{"compound": "orthorhombic Al3CoTi2", "space_group": "Pmm2", "system": "neutral Al vacancy (site 2 of 6), relative to the pure elements, supercell of 48 atoms", "method": "DFT-PBEsol", "energy of formation [eV]": 2.19}
{"compound": "Mo2CoS4", "space_group": "C2/m", "system": "(100) surface, 16.9 Å film", "method": "DFT-PBEsol", "electronic density of states near the Fermi level (within about 0.2 eV) [states/eV per atom]": 0.603}
{"compound": "Hf3SSe3Te2", "space_group": "Cm", "system": "sheet, 2 layers", "method": "PBE+D3(BJ)", "mean nearest-neighbour distance [angstrom]": 2.659, "out-of-plane distance between the outermost atoms [angstrom]": 10.18, "average layer spacing d_avg [angstrom]": 6.374}
{"compound": "zinc blende gallium antimonide", "space_group": "F-43m", "system": "(110) face, film thickness 8.6 Å", "method": "DFT-PBEsol", "computed band gap [eV]": 0.52, "experiment": "bulk GaSb (sphalerite, F-43m): band gap 0.7 eV"}